formula, system, theory, remark, result
intermediate in the aqueous oxidation of the Ge-Ge bond of Ge(OH)2F-GeH3 (a cluster model of germanium) by H2O2, "3 further explicit waters, etchant at 1 mol/L, multistep oxidation; at this point: adduct", B3LYP-D4/C-PCM, -, germanium–germanium separation along the bond to the leaving group 2.439 angstrom
vapor-phase ligand metathesis of SiHI2CH2CH3 with Zn(C2H5)2 giving SiI2(CH2CH3)2 and ZnH(C2H5), -, PW6B95-D3(BJ)//ωB97X-D3(BJ), not checked against measurements, enthalpy of reaction at 298 K -41.3 kJ/mol
adsorbate-free Ta(110) surface, "ordered monolayer of the thiol C12H10S (R-SH → RS* + ½ H2, R = biphenyl-4-yl)", BEEF-vdW on rev-vdW-DF2 geometries, "not checked against measurements; a small difference, which magnifies errors; at one density or more, a packing with broken molecules is lower, so the layer may not last", "incremental reaction energy per added molecule (3.72 → 4.35 nm⁻², negative if exothermic) -2.6 eV"
aqueous-phase reaction of HF with Si(OH)3-SiH2SiH3 (Si cluster model) that breaks the Si-Si bond, "microsolvated by 3 extra waters, 1 mol/L etchant, associative route", LC-ωPBE-D3(BJ)/SMD//B3LYP-D4, this method missed its lab check, "G_rel of the product complex (25 °C, reference: infinitely separated reactants) -92.9 kJ/mol"
Si dangling bond back-bonded to three O atoms near the interface of SiO2 on Si0.75Ge0.25(001) strained to Si, "3.6 Å into the amorphous SiO2 from interface 2, total charge 0, reaction: Si-H + NH3 → Si-NH2 + H2", RPBE, one path at one site in one model; the reactants have a lower arrangement; not checked against measurements, activation barrier in the forward direction 1.20 eV
H interstitial in amorphous In-Zn-O (In:Zn = 1:3), -, DD-PBE0, a learned potential made the glass; not checked against measurements, "standard deviation over sites of the lowest single-hop barrier for proton transfer to another O, charge +1 0.18 eV"
"near-interfacial V_O defect with one S atom added, a-HfO2 on a-SiO2", "depth in a-HfO2 = 1.2 Å, relative to interface 1", HSE06 hybrid DFT, one site in one model; a metastable level; includes a wider rearrangement of the stack; this method missed its lab check, (+3/+2) charge transition level above the VBM of amorphous HfO2 1.20 eV
AlN, "vanadium at the Al position, charge +1, spin 1/2, about Cs symmetry, nucleus: N with 1 V at 1.87 Å and 3 Al at 1.92 to 1.96 Å, 1.87 Å from the atom with the most spin", DD-PBE0 on HSE06 geometries, sensitive to the k-mesh, a_iso(¹⁴N) -4.11 MHz; dipolar hyperfine coupling T of ¹⁴N (A∥ = A_iso + 2T) 1.12 MHz; C_Q(¹⁴N) 0.36 MHz; Voronoi spin population of the atom -0.010 electrons
Rh solute atom at a CSL interface of Cu(111) and Ru(0001), "area per solute 0.72 nm², surface cell ratio 13:12, relative rotation 16.1°, residual Ru strain -2.7% / -2.7%", DFT (PBEsol), "the same calculation in r2SCAN missed its lab check; an idealized interface, with no sites tried inside the Ru; the conductor would break within itself first", "Rice-Wang strengthening energy per solute atom (positive = strengthening, negative = embrittling), solute remaining on the Ru surface 1.11 eV"
beta-Ga2O3, "(Li_{Ga} + Sn_{Ga}) complex, charge +1, spin 1, on the Ga site with 4 O at a mean 1.84 Å and the Ga site with 6 O at a mean 2.00 Å, about Cs symmetry, nucleus: O with 2 Ga at 1.89 to 2.01 Å and 1 Li at 1.93 Å, with the most spin, mean of 2 alike", HSE06 hybrid DFT, -, smallest-magnitude principal value of the ¹⁷O hyperfine tensor 33.6 MHz; ¹⁷O A-tensor eigenvalue of intermediate magnitude 34.8 MHz; ¹⁷O principal hyperfine coupling constant (largest in magnitude) -156 MHz; core correction A_1c to the ¹⁷O Fermi-contact hyperfine coupling 54.3 MHz
bare TiN(100), "Co atom (in C11H10Co2O5; bonded to 5 C and Co, and to Ti of the surface) of the adsorbed product of the step CCTBA → CO* + C11H10Co2O5* (CCTBA dissociates at its Co-C bond), coverage 0.86 per nm²", r2SCAN on r2SCAN+rVV10 geometries, the product may have lower forms, "ground-state partial charge on Co from Bader analysis 0.45 e; Bader charge on core-ionised Co, counting the hole's positive charge 0.33 e; change in adsorbate Bader electron population from the ground state to the core-hole state (overestimates electron transfer) 0.66"
reaction Si3H8* → SiH3SiH2* + SiH3* on Ni-terminated δ-Ni2Si(100) (axes b < a < c) precovered with 2.9 PF3 per nm², periodic surface cell of 1.05 square nanometres, harmonic transition-state theory on optB88-vdW//rev-vdW-DF2, "the same calculation in rev-vdW-DF2 missed its lab check on clean surfaces' barriers; the layer rearranges into a higher form than its reference, and a lower one may exist; the barrier may be too low, as DFT didn't follow the whole path", "log10 of the reverse rate coefficient in s⁻¹ per surface site at 300 °C, for unit coverages of the reacting species 1.8; log10 of the unblocked reaction probability per gas-surface encounter at 300 °C (no blocking by the layer) 0.0"